First-principles data

## a-HfO2 slab with 6.7 surface OH per nm², reaction [C5HF6O2]* + HfCl4 → Cl* + [C5HF6O2]HfCl3* at a full inhibitor layer of hexafluoroacetylacetone (enol) (bound by Hhfac + OH* → C5HO2F6* + H2O; 2.5 per nm²), less one molecule per cell,, supercell area of 1.19 nm²
optB88-vdW//r²SCAN+rVV10 results
remark: not checked against measurements; in the adsorbed product the ligand only bridges to the surface; one patch of a glass that a learned potential made; the reference layer relaxed to a lower form
reaction energy to the adsorbed products, relative to the separated reactants: -1.23 eV